DFT results

| Formula | Symmetry | Method | Result |
|---|---|---|---|
| Cs3KAg2Sb2 | Pm | r2SCAN+rVV10 | nearest-neighbour bond length d(Ag–Sb) 2.69 angstrom; nearest-neighbour bond length d(K–Sb) 3.72 angstrom; nearest-neighbour bond length d(Cs–Sb) 3.73 angstrom; nearest-neighbour bond length d(Cs–K) 3.77 angstrom; nearest-neighbour bond length d(Cs–Ag) 3.85 angstrom |
| Y<sub>2</sub>RuIrGa<sub>4</sub> | Amm2 | r2SCAN meta-GGA | nearest-neighbour bond length d(Ir–Ga) 2.59 angstrom; nearest-neighbour bond length d(Ru–Ga) 2.59 angstrom; nearest-neighbour bond length d(Y–Ru) 2.86 angstrom; nearest-neighbour bond length d(Y–Ir) 2.89 angstrom |
| triclinic boric acid | - | r2SCAN+rVV10 | nearest-neighbour bond length d(H–O) 0.99 angstrom; nearest-neighbour bond length d(B–O) 1.37 angstrom |
| Li<sub>3</sub>Ce<sub>2</sub>MnSe<sub>6</sub> | C2/m | r2SCAN meta-GGA | nearest-neighbour bond length d(Li–Se) 2.78 angstrom; nearest-neighbour bond length d(Mn–Se) 2.78 angstrom; nearest-neighbour bond length d(Ce–Se) 2.89 angstrom |